crystal	symmetry	system	functional	remark	result
Na2Pb3US6	C2/m	-	r2SCAN+rVV10	-	electron effective mass 10.00 mₑ
CeCuTeS	P2_1/c	-	DFT-r2SCAN	-	total magnetic moment per atom 0.2 μ_B/atom
Rb2PbCl4	Pbam	-	DFT-HSE06	-	calculated energy band gap 4.2 eV
Fr3Os2O8	R-3m	-	DFT-r2SCAN	-	5d-projected local density of states at the Fermi level per eV per osmium atom 1.78; 2p-projected local density of states at the Fermi level per eV per oxygen atom 0.58
YHfGa3	Cmcm	-	DFT-r2SCAN	-	absorptive part of the interband relative permittivity at 0.5 eV 35; absorptive part of the interband relative permittivity at 0.75 eV 30; absorptive part of the interband relative permittivity at 1 eV 24; absorptive part of the interband relative permittivity at 1.25 eV 22; absorptive part of the interband relative permittivity at 1.5 eV 20; absorptive part of the interband relative permittivity at 2 eV 15
RbSnSe2S	P-1	-	r2SCAN+rVV10	-	Rb 4p electron count per atom (filled states) 6.0; barycentre of the filled part of the Rb 4p band referenced to the valence band edge E_v -10.62 eV; Sn 5s electron count per atom (filled states) 1.2; barycentre of the filled part of the Sn 5s band referenced to the valence band edge E_v -7.93 eV; Sn 5p electron count per atom (filled states) 2.0; Se 4p electron count per atom (filled states) 4.5
Hf3NbRh2	P4/mmm	-	DFT-r2SCAN	-	lightness in the CIE L*a*b* color space 79; CIELAB a* (+ red, − green) 3; b* (CIELAB color) 11; chroma C* 11
AgNb3VS8	R3m	-	r2SCAN+rVV10	-	average Bader charge of Ag 0.41 e; average Bader charge of Nb 1.65 e; average Bader charge of V 1.54 e; average Bader charge of S -0.86 e
C3H8MnN2O6	Pna21	-	r2SCAN+U+rVV10	-	E_form -0.9 eV atom⁻¹
RuInSn2	Cmcm	-	DFT-r2SCAN	-	plasma frequency 3.24 eV; square root of the mean-square Fermi velocity 4.44 ×10⁵ m/s; electrical resistivity times electron MFP 22.0 ×10⁻¹⁶ Ω m²; minimum plasma frequency 2.35 eV; Drude plasma energy (maximum over directions) 3.61 eV; best-axis ρλ 16.9 ×10⁻¹⁶ Ω m²
BaLaZnRuO6	I-4	-	DFT-r2SCAN	-	Ba 5p electron count per atom (filled states) 5.9; barycentre of the filled part of the Ba 5p band referenced to the valence band edge E_v -10.56 eV; La 5d electron count per atom (filled states) 1.1; barycentre of the filled part of the La 5d band referenced to the valence band edge E_v -3.16 eV; La 4f electron count per atom (filled states) 0.2; barycentre of the filled part of the La 4f band referenced to the valence band edge E_v -2.26 eV
Ta2PdSe7	C2/m	-	r2SCAN+rVV10	-	N(E_F) including spin-orbit coupling 0.10 per eV per atom
ZrAsSe	P4/nmm	-	DFT-r2SCAN	-	E_form -1.2 eV atom⁻¹
YAu8In2	C2/m	-	DFT-r2SCAN	-	calculated band gap in the presence of spin-orbit coupling 0.00 eV
Pt4Ga3Al	R3	-	DFT-r2SCAN	-	N(E_F) including spin-orbit coupling 0.20 per eV per atom
Ba2MgPt3Ga4	P-4m2	-	DFT-r2SCAN	-	5d-projected local density of states at the Fermi level per eV per barium atom 0.68; 5d-projected local density of states at the Fermi level per eV per platinum atom 0.32; 4s-projected local density of states at the Fermi level per eV per gallium atom 0.060; 4p-projected local density of states at the Fermi level per eV per gallium atom 0.77
ZrTaZn4	F-43m	-	DFT-r2SCAN	-	average Bader volume of Zr 15.1 Å^3; average Bader volume of Ta 19.4 Å^3; average Bader volume of Zn 14.7 Å^3
Ta2V3Si	R-3m	-	DFT-r2SCAN	-	average Bader volume of Ta 17.2 Å^3; average Bader volume of V 12.0 Å^3; average Bader volume of Si 17.2 Å^3
ScRh4Sn2	R-3m	-	DFT-r2SCAN	-	calculated energy band gap 0.0 eV
EuSbBS4	Pnma	-	DFT-r2SCAN	-	average Bader volume of Eu 20.9 Å^3; average Bader volume of Sb 25.1 Å^3; average Bader volume of B 3.9 Å^3; average Bader volume of S 28.2 Å^3
TaSeO5	P1	-	r2SCAN with spin–orbit coupling	-	valence-band spin-splitting energy 0.00 meV; spin-splitting energy ΔE (CB) 86 meV
(Br5)(AsF6)	C2/c	-	r2SCAN+rVV10	-	m* of holes at 7° from the normal to (001) 1.6 mₑ; hole effective mass at 7° from the a axis 3.1 mₑ; m_h* along b 4.2 mₑ
Co2Cr3O12	Pbcn	-	r2SCAN+U	-	average Bader charge of Co 1.87 e; average Bader charge of Cr 2.24 e; average Bader charge of O -0.87 e
C15H11NS	Cmc2_1	-	r2SCAN+rVV10	-	DOS effective mass m_d* of the conduction band 2.3 mₑ; effective density of states in the conduction band at 300 K 8.8e+19 cm⁻³; CB1–CB2 separation 0.13 eV; effective mass of holes 2.1 mₑ; DOS effective mass m*_DOS (holes) 2.1 mₑ; VB effective density of states at 300 K 7.6e+19 cm⁻³
NdOs4B4	P4_2/n	-	DFT-r2SCAN	-	N(E_F) including spin-orbit coupling 0.68 per eV per atom
Mo2Mn3Ni	P6_3/mmc	-	DFT-r2SCAN	metallic, and in good metals electrons carry most of the heat	Pugh ratio (K/G) 1.55; longitudinal elastic wave velocity (v_l) 5.84 km/s; shear sound velocity 3.44 km/s; mean sound velocity v_m 3.81 km/s; Debye temperature 479 K; κ_min 1.3 W/m·K
Zr(AsO4)F	C2/m	-	GW (G0W0@r2SCAN)	-	calculated direct gap E_g^dir 7.56 eV; QP weight at the VBM 0.77; CBM quasiparticle weight Z 0.81; calculated band gap in the presence of spin-orbit coupling 7.56 eV; calculated direct band gap with SOC 7.56 eV
Ca3Ni4Al7	C2/m	-	DFT-r2SCAN	-	bare Drude plasma energy 3.68 eV; minimum principal-axis bare plasma energy ħω_p,min 2.30 eV; energy of the lowest plasmon mode 14.30 eV; negative of the ratio of the real to the imaginary part of the permittivity at 633 nm 0.43; solar absorptance of an opaque sample 34 %; visible light transmittance of a 10 nm film 25 %
Ba2In6Sn3	P-62m	Mössbauer signal from 119Sn nuclei	DFT-r2SCAN	-	δ_IS (Sn, rel. to CaSnO3 or SnO2) 2.35 mm/s; Mössbauer quadrupole splitting of tin -1.04 mm/s; V_zz(Sn) 11.2 ×10²¹ V/m²; asymmetry parameter of the electric field gradient at Sn 0.89
Y4Co4In	C2/m	-	DFT-r2SCAN	-	minimum Co–Co interatomic distance 2.21 angstrom; shortest Co–In bond length 2.72 angstrom; shortest Y–Co bond length 2.91 angstrom
Pd2MnSn	Fm-3m	-	DFT-r2SCAN	-	wavelength at the reflectance minimum 520 nm; R at the reflectance dip 32 %
BaZnBe2F8	C2/m	-	DFT-r2SCAN	-	E_form -3.5 eV atom⁻¹